Compound, Space group, Theory, Mean linear CTE at 300 K [10⁻⁶/K], Mean coefficient of linear thermal expansion from 300 to 1000 K [10⁻⁶/K], "α_L (full QHA, 300 K) [10⁻⁶/K]", Electronic thermal expansion coefficient α_el [10⁻⁶/K], Mode-averaged Grüneisen parameter ⟨γ⟩ at T = 300 K, Rate of pressure rise with temperature at constant volume at 300 K [MPa/K]
Ti2InN MAX phase, -, r2SCAN, 9.1, 10.5, 9.6, 0.2, 1.62, 3.9
C1 Si3, P-4m2, r2SCAN, 3.0, 4.4, 3.0, -0.1, 0.58, 1.2